Task: estimate the PBEsol on r²SCAN+rVV10 geometries result for a substrate-free Hf0.5Zr0.5O2 film 6 cation layers thick, cut parallel to the (100) plane of the antipolar Pbca crystal (indexed using lattice parameters 10.0, 5.2 and 5.1 Å, alternating planes of hafnium and zirconium, uptake of 1 HCl per 27 Å² cell on each face) (remark: not checked against measurements; the bare film is only metastable).
Answer: energy of adsorption on the initially bare film, per HCl (negative when energetically favoured) -1.929 eV